Calculated properties

ZnPdBaSb₂ (space group P4/nmm) / OFR2 / density of states within about 0.2 eV of the Fermi energy: 0.303 states/eV per atom
Ge₅Sb₃ (space group Pm-3m) / DFT (r2SCAN) (remark: doubtful) / Debye characteristic temperature from elastic data: 265.7 K
(11-20) CrAuTe₂ surface (space group R-3m), film 5.9 angstroms in thickness / AM05 (remark: doubtful: it includes the strain energy of another functional's geometry) / surface energy σ: 0.49 J/m^2
rutile-type tungsten dioxide / hybrid DFT (HSE06) / density of states within about 0.4 eV of the Fermi energy: 0.182 states/eV per atom